Compound & Space group & System & Method & Remark & Result \\
\hline
MoN & Pnma & Mo migration by the vacancy mechanism, self-diffusion, axes b < c < a & RPBE on r²SCAN geometries & not checked against measurements; the perfect host can distort, which makes this less sure; a lower path may be missing; activation energies built on it missed their lab check & migration barrier (in all three dimensions) 2.67 eV \\
h-boron nitride & No. 194 & C_N, at the measured lattice, charge 0, spin 1/2, about D3h symmetry, nucleus: C with 3 B at 1.51 Å, part of the defect and with the most spin & PBEsol on HSE06 geometries & - & isotropic ¹³C hyperfine coupling a 20.2 MHz; axial ¹³C hyperfine coupling b (A∥ = a + 2b) 46.8 MHz; net spin on the atom (in its Voronoi cell) 0.523 electrons \\